DFT results

Ag2CuPSe4 in I-4, Ag vacancy, site 2c at 0 0.5 0.25; DFT-HSE06; transition level above valence band (0/-1) 0.06 eV; transition level below conduction band (0/-1) 1.22 eV
Ru$_2$HfSi in Fm$\bar{3}$m, P replacing Si; DD-RSH-CAM; transition level above valence band (+1/0) 0.64 eV; transition level below conduction band (+1/0) 0.00 eV
In$_2$MoO$_4$(TeO$_3$)$_2$ in P2$_1$/c, H interstitial; r2SCAN+rVV10 with HSE06 band edges; transition level above valence band (+1/0) 2.66 eV; transition level below conduction band (+1/0) 1.26 eV; transition level above valence band (0/-1) 3.79 eV; transition level below conduction band (0/-1) 0.13 eV
TeSeO$_4$ in Cc, H interstitial; r2SCAN with HSE06 band edges; transition level above valence band (+1/-1) 2.64 eV; transition level below conduction band (+1/-1) 1.55 eV
hexagonal Hf1 O9 Si3 Sr1 in P-6c2, No. 188, point defect Al_Si; r2SCAN with HSE06 band edges (remark: further charges may be stable); transition level above valence band (0/-1) 1.77 eV; transition level below conduction band (0/-1) 4.77 eV
ordered Hg$_{0.5}$Cd$_{0.5}$S in Pmn2$_1$, Cd self-interstitial; r2SCAN+rVV10 with HSE06 band edges (remark: further charges may be stable); transition level above valence band (+2/+1) 1.21 eV; transition level below conduction band (+2/+1) 0.03 eV; transition level above valence band (+1/0) 1.23 eV; transition level below conduction band (+1/0) 0.01 eV
ilmenite-type LiNbO$_3$ in R$\bar{3}$, Nb antisite on the Li site; DFT-HSE06 (remark: further charges may be stable); transition level above valence band (-2/-3) 4.73 eV; transition level below conduction band (-2/-3) 0.77 eV; transition level above valence band (-3/-4) 4.98 eV; transition level below conduction band (-3/-4) 0.52 eV
Tm$_6$UO$_{12}$ in R$\bar{3}$, vacancy on the Tm sublattice; DFT-HSE06 (remark: 4f levels left out); transition level above valence band (-2/-3) 1.84 eV; transition level below conduction band (-2/-3) 1.88 eV
hexagonal Rb3Sb in P63/mmc, O on Sb's site; r2SCAN+rVV10 with HSE06 band edges; transition level above valence band (+1/0) 0.63 eV; transition level below conduction band (+1/0) 0.02 eV
AgCuAl$_2$Te$_4$ in I$\bar{4}$, N replacing Te; r2SCAN+rVV10 with HSE06 band edges; transition level above valence band (0/-1) 0.08 eV; transition level below conduction band (0/-1) 2.04 eV
Ge2SeS in P21/m, F on Se's site; r2SCAN+rVV10 with HSE06 band edges; transition level above valence band (+1/-1) 0.94 eV; transition level below conduction band (+1/-1) 0.60 eV
Y$_2$OS$_2$ in P2$_1$/c, vacancy on the S sublattice, reduced coordinates (0.42, 0.22, 0.47), position 4e; DFT-HSE06 (remark: further charges may be stable); transition level above valence band (+2/+1) 2.19 eV; transition level below conduction band (+2/+1) 1.39 eV; transition level above valence band (+1/0) 2.79 eV; transition level below conduction band (+1/0) 0.79 eV